First-principles data

Formula & Symmetry & System & Theory & Remark & Result \\
\hline
ordered Si0.5Ge0.5 & #8 & neutral germanium on the silicon site (next to 3 Ge and 1 Si), Ge-rich limit, 32-atom supercell under -2% (11-20) biaxial strain ({110} of the parent cubic lattice) & GGA-PBEsol & doubtful & formation energy 0.1 eV \\
B20 PtAl(1 1 0) surface & - & 10.3 Å slab & GGA-PBEsol & - & mean distance to the nearest neighbour 2.529 Å; distance between the film's outermost nuclei 9.530 Å; shortest distance between two atoms 2.502 Å \\
ordered Ba0.5Ca0.5Ga2P2(11-20) surface & #164 & 7.9 Å slab & GGA-PBE & - & electron affinity 3.1 eV \\
Sn4S3Se & Pm & sheet, 1 layer & PET-OMat-S (machine-learned potential) & doubtful: it includes the strain energy of another functional's geometry & formation energy -0.4 eV/atom \\